Ca3Pd2Sn3 (No. 12) by GGA-PBEsol → formation enthalpy -0.7 eV atom⁻¹
Be3HgZn2Te6 (P3m1), Cl substituting for Te (next to 3 Be and 1 Zn), 1 in 18 by HSE → calculated largest gap near EF 1.163 eV, calculated occupied-unoccupied gap 0.000 eV
PtSi2 (No. 58), Ga on the Si site (Ga_Si), 1 in 16 by r²SCAN-L → energy of substitution 0.1 eV
NbSe2 (No. 194), Bi on the Se site (Bi_Se) (site 2 of 2), 1 in 32 by GFN1-xTB (tight binding) (remark: doubtful: the cells may differ in a second way, such as a distortion that only some of them made, so their differences needn't come from the stated change) → mean density of states in a window of roughly ±0.4 eV centred on EF 0.989 states/eV per atom
Ta2O5 (No. 59), As on the O site (As_O) (site 1 of 3), 2.5% As by r²SCAN → net magnetic moment of the simulation cell (spin only) 1 μB, maximum spin magnetic moment on a single atom 0.455 μB
LiBa2CuP2 (No. 187), Cd on the Li site (Cd_Li), 1 in 4 by PBE0 (remark: doubtful: a missing or small moment may come from starting with too little spin, or none) → calculated occupied-unoccupied gap 0.000 eV, net magnetic moment of the simulation cell (spin only) 0.000 μB, maximum spin magnetic moment on a single atom 0.000 μB
Zr2C(11-20) surface (No. 166), 8.3 Å film by GGA-PBEsol → electron work function 3.1 eV
Rb2TeBr3ClI2 (No. 8) by AM05 (remark: doubtful: it includes the strain energy of another functional's geometry) → ΔH_mix relative to Rb2TeBr4I2 (I4/m) and Rb2TeCl4I2 (I4/m) 1.067 meV atom⁻¹
PtNiCu2Al6 (No. 156), In on the Al site (In_Al) (site 6 of 6), 1 in 24 by r²SCAN → energy of substitution 0.8 eV
LaMn2GeSi (No. 107), Mo on the Mn site (Mo_Mn), 1 in 10 by HSE → mean density of states in a window of roughly ±0.4 eV centred on EF 0.332 states/eV per atom, DOS spin polarization near EF -16.16 %, net magnetic moment of the simulation cell (spin only) 37.91 μB, maximum spin magnetic moment on a single atom 4.279 μB
Ti2WMoC4 (C2/m), (010) surface, 7.6 Å film by r²SCAN → electron work function 4.0 eV
Cs4RhO4 (I4/m) by HSE (remark: not the ground state) → formation enthalpy -1.1 eV atom⁻¹
Ag2BiF8 (No. 12) by r²SCAN+D3(BJ) → mean density of states in a window of roughly ±0.4 eV centred on EF 0.364 states/eV per atom
Ag3Al(11-20) surface (No. 187), 4.3 Å film by HISS (remark: doubtful) → mean density of states in a window of roughly ±0.2 eV centred on EF 0.455 states/eV per atom
Ca5Ir3O12 (No. 189), B on the O site (B_O) (5-fold site), 1 in 24 by GGA-PBEsol (remark: doubtful: the average over energy may be far from the value at the Fermi level itself, and can even change the other way) → mean density of states in a window of roughly ±0.4 eV centred on EF 0.522 states/eV per atom
NbCoNiAl(110) surface (No. 216), 10.4 Å film by HSE → magnetization M 0.5 μ_B/atom